First-principles data

* Li<sub>4</sub>SrN<sub>2</sub> in I4<sub>1</sub>/amd: DFT-r2SCAN (remark: without LO-TO splitting) maximum zone-center phonon frequency (no LO-TO splitting) 722 1/cm
* wurtzite AlSb in P63mc, holes: HSE06+SOC peak τ-scaled power factor σS²/τ at 300 K under the constraint abs(S) ≥ 100 μV K⁻¹ 3.1 ×10¹⁰ W/(m K² s)
* SrGeSe<sub>2</sub> in Pmc2<sub>1</sub>, absolute temperature 600 K: r2SCAN+rVV10 κ<sub>ph</sub> ∥ a 1.6 W/m·K, b-axis lattice thermal conductivity 1.2 W/m·K, lattice thermal conductivity along [001] 0.83 W/m·K
* BiSeCl (bismuth selenochloride) in Pnma, absolute temperature 300 K: r2SCAN+rVV10 lattice contribution to the thermal conductivity 1.3 W/m·K, isotopically pure lattice thermal conductivity 1.3 W/m·K, κ<sub>ph</sub> with boundary scattering for 100 nm grains 1.1 W/m·K, phononic thermal diffusivity 0.84 mm²/s, C<sub>V</sub> 1.51 MJ/(m³ K), specific-heat-weighted anharmonic phonon linewidth in percent of frequency 4.2
* Al<sub>8</sub>C<sub>3</sub>N<sub>4</sub> in R-3m: HSE06+SOC a-axis electrical conductivity per relaxation time σ/τ of the undoped material at 300 K 70 ×10¹⁸ per Ω m s, a-axis electrical conductivity per relaxation time σ/τ of the undoped material at 600 K 71 ×10¹⁸ per Ω m s, a-axis electrical conductivity per relaxation time σ/τ of the undoped material at 900 K 72 ×10¹⁸ per Ω m s
* chalcopyrite ZnSiAs2 in I-42d: DFT-r2SCAN average linear thermal expansivity at T = 300 K 6.5 ppm/K, mean coefficient of linear thermal expansion from 300 to 1000 K 7.3 ppm/K, fully quasi-harmonic thermal expansion coefficient at 300 K 6.7 ppm/K, average Gruneisen parameter at 300 K 0.86, thermal pressure coefficient γ<sub>V</sub> at 300 K 1.5 MPa/K, zero-point volume expansion 0.44 % of volume
* MnTaO4 in P-1, at 300 K: r2SCAN+U frequency at which the normalised accumulated lattice thermal conductivity for 100 nm crystallites reaches 50% 88 1/cm, frequency at which the normalised accumulated lattice thermal conductivity for 100 nm crystallites reaches 90% 317 1/cm
* MnAl<sub>2</sub>TeO<sub>8</sub> in Cmmm: r2SCAN+U maximum phonon frequency 852 1/cm, highest zone-center longitudinal optical phonon frequency 831 1/cm, average phonon frequency 463 1/cm, Debye temp. (from avg. phonon frequency) 887 K, largest phonon DOS gap 0 1/cm, E<sub>ZPE</sub> 86.0 meV/atom